Calculations on monoclinic La6As2PS3 (C2/m, #12) with r2SCAN+rVV10 yield an imaginary dielectric function ε2 (interband only) at 3 eV of 5.4 and an imaginary dielectric function ε2 (interband only) at 5 eV of 6.9.